First-principles data

With DLPNO-CCSD(T)/CBS//B3LYP-D4 plus ωB97M-V/SMD solvation, we obtain for Ge-H bond cleavage in GeH(SiH3)F-H (SiGe cluster model) by aqueous HF2⁻ (with 3 extra explicit water molecules and 1 M etchant, via an associative route) (remark: this method missed its lab check; ωB97M-V's barriers for Ge and SiGe are far above those from measured etch rates) a Gibbs energy barrier at 25 °C (largest rise from the reactants or any minimum reached first) of 134.3 kJ/mol and a log10 of the Eyring rate per bond in s⁻¹ (25 °C, 1 mol/L of etchant) of -10.7.

Calculations on the aqueous cleavage of the Si-Si bond of Si(OH)-Si at a corner of a ten-atom cage cut from silicon and capped with H, as on a (111) face (a cluster model of silicon) by water (associative pathway in pure water, 3 extra explicit H2O) with r2SCAN-D4/SMD//B3LYP-D4 (remark: this method missed its lab check) yield a Gibbs energy barrier at 25 °C (largest rise from the reactants or any minimum reached first) of 96.9 kJ/mol and a log10 of the Eyring rate per bond in s⁻¹ (25 °C, in pure water) of -4.2.